| crystal | case | method | remark | O 1s XPS binding energy shift (initial-state approximation) referenced to the mean of all O sites in the defect-free film [eV] | O 1s binding energy shift in the initial-state approximation, relative to the same atom without the defect [eV] |
|---|---|---|---|---|---|
| amorphous In-Ga oxide (In:Ga = 2:1) | O atom (bonded to 3 In; to 4 In without the defect; 3.63 Å from the defect) at an O vacancy (charge +2; the missing O was bonded to 2 In and 2 Ga; nearest metals Ga at 2.3 Å, Ga at 2.3 Å, In at 2.4 Å, In at 2.4 Å and In at 3.6 Å) | r2SCAN | not checked against measurements; a learned potential made the glass; without the cell's charged background, about 0.2 eV higher per unit of positive charge; with the core hole its sign may differ | -0.55 | -0.13 |
| amorphous In-Ga oxide (In:Ga = 1:5) | O atom (bonded to 3 Ga; 2.66 Å from the defect) at interstitial H (charge -1; as H on metal; nearest metals Ga at 1.6 Å, Ga at 2.3 Å, Ga at 2.4 Å, Ga at 2.9 Å and In at 3.2 Å) | r2SCAN | not checked against measurements; a learned potential made the glass; usually not the lowest form at this charge; without the cell's charged background, about 0.2 eV higher per unit of positive charge; with the core hole its sign may differ | 0.37 | 0.39 |
| amorphous multicomponent oxide with In, Ga and Zn cations in a mole ratio of 1:1:4 | O atom (bonded to 1 In and 2 Zn; 3.03 Å from the defect) at an O vacancy holding one H (charge -1; as H on metal; the missing O was bonded to 1 In, 1 Ga and 2 Zn; nearest metals Ga at 1.9 Å, Zn at 2.1 Å, In at 2.4 Å, Zn at 2.6 Å and In at 3.3 Å) | r2SCAN | not checked against measurements; a learned potential made the glass; it may ionize in a larger cell; metals trap two of the electrons, and in HSE06 such forms are almost never as stable as charge +1; without the cell's charged background, about 0.2 eV higher per unit of positive charge; with the core hole its sign may differ | -0.12 | 0.01 |
| amorphous In-Zn oxide (In:Zn = 1:1) | O atom (bonded to 3 In and 1 Zn; 2.93 Å from the defect) at an O vacancy (charge +2; the missing O was bonded to 2 In and 2 Zn; nearest metals Zn at 2.1 Å, In at 2.3 Å, Zn at 2.5 Å, In at 3.0 Å and In at 3.6 Å) | r2SCAN | not checked against measurements; a learned potential made the glass; includes a lasting rearrangement of the glass; without the cell's charged background, about 0.2 eV higher per unit of positive charge; with the core hole its sign may differ | 0.18 | -0.06 |
| amorphous Ga2O3 | O atom (bonded to 3 Ga; 3.05 Å from the defect) at interstitial H (charge -1; as a hydroxyl; nearest metals Ga at 2.4 Å, Ga at 2.4 Å, Ga at 2.9 Å, Ga at 3.3 Å and Ga at 3.4 Å) | r2SCAN | not checked against measurements; a learned potential made the glass; metals trap two of the electrons; includes a lasting rearrangement of the glass; without the cell's charged background, about 0.2 eV higher per unit of positive charge; with the core hole its sign may differ | 0.13 | 0.14 |
| amorphous In-Ga-O with In:Ga = 1:2 | O atom (bonded to 1 In and 2 Ga; 2.63 Å from the defect) (the lower in shift of 2 such) at an O vacancy holding two H (charge 0; as two H on metals; the missing O was bonded to 3 Ga; nearest metals Ga at 1.9 Å, Ga at 2.3 Å, Ga at 2.4 Å, Ga at 2.9 Å and Ga at 3.0 Å) | r2SCAN | not checked against measurements; a learned potential made the glass; with the core hole its sign may differ | -0.10 | 0.30 |
| amorphous multicomponent oxide with In, Ga and Zn cations in a mole ratio of 10:1:1 | O atom (bonded to 4 In; 3.44 Å from the defect) at an O vacancy (charge +2; the missing O was bonded to 2 In and 1 Zn; nearest metals Zn at 1.7 Å, In at 2.5 Å, In at 2.6 Å, In at 3.4 Å and In at 3.5 Å) | r2SCAN | not checked against measurements; a learned potential made the glass; without the cell's charged background, about 0.2 eV higher per unit of positive charge; with the core hole its sign may differ | 0.52 | 0.08 |
| amorphous In-Ga-O with In:Ga = 1:1 | O atom (bonded to 1 In and 2 Ga; 3.72 Å from the defect) (the lower in shift of 2 such) at interstitial H (charge -1; as a hydroxyl; nearest metals In at 2.4 Å, Ga at 2.6 Å, In at 2.8 Å, Ga at 3.1 Å and Ga at 3.3 Å) | r2SCAN | not checked against measurements; a learned potential made the glass; metals trap two of the electrons, and in HSE06 such forms are almost never as stable as charge +1; without the cell's charged background, about 0.2 eV higher per unit of positive charge; with the core hole its sign may differ | -0.46 | -0.02 |
| amorphous In-Zn-O with In:Zn = 1:3 | O atom (bonded to 2 In and 2 Zn; 3.13 Å from the defect) at an O vacancy (charge +2; the missing O was bonded to 2 In and 2 Zn; nearest metals Zn at 2.3 Å, Zn at 2.4 Å, In at 2.5 Å, In at 2.6 Å and Zn at 2.9 Å) | r2SCAN | not checked against measurements; a learned potential made the glass; without the cell's charged background, about 0.2 eV higher per unit of positive charge; with the core hole its sign may differ | 0.33 | 0.38 |
| amorphous multicomponent oxide with In, Ga and Zn cations in a mole ratio of 5:1:6 | O atom (bonded to 3 In and 1 Zn; 3.23 Å from the defect) at an O vacancy holding one H (charge -1; as H on metal; the missing O was bonded to 4 Zn; nearest metals Zn at 1.8 Å, Zn at 1.9 Å, Zn at 2.1 Å, Zn at 2.1 Å and Ga at 3.5 Å) | r2SCAN | not checked against measurements; a learned potential made the glass; it may ionize in a larger cell; metals trap two of the electrons, and in HSE06 such forms are almost never as stable as charge +1; without the cell's charged background, about 0.2 eV higher per unit of positive charge; with the core hole its sign may differ | -0.10 | -0.25 |
| amorphous Ga-Zn-O with Ga:Zn = 5:1 | O atom (bonded to 2 Ga and 1 Zn; 2.32 Å from the defect) at an O vacancy with two H 2.7 and 4.2 Å away (charge +2; as one H on metal and a hydroxyl; the missing O was bonded to 3 Ga; the metals nearest to the vacant site are Ga at 2.0 Å, Ga at 2.1 Å, Ga at 2.4 Å, Ga at 2.8 Å and Ga at 3.4 Å) | r2SCAN | not checked against measurements; a learned potential made the glass; without the cell's charged background, about 0.2 eV higher per unit of positive charge; with the core hole its sign may differ | 0.19 | -0.26 |
| amorphous Ga-Zn oxide (Ga:Zn = 2:1) | O atom (bonded to 2 Ga; 2.91 Å from the defect) at an O vacancy with two H 3.4 and 5.8 Å away (charge +2; as one H on metal and a hydroxyl; the missing O was bonded to 2 Ga and 1 Zn; the metals nearest to the vacant site are Ga at 1.7 Å, Ga at 2.0 Å, Zn at 2.2 Å, Ga at 3.3 Å and Zn at 3.4 Å) | r2SCAN | not checked against measurements; a learned potential made the glass; includes a lasting rearrangement of the glass; without the cell's charged background, about 0.2 eV higher per unit of positive charge; with the core hole its sign may differ | -0.44 | -0.45 |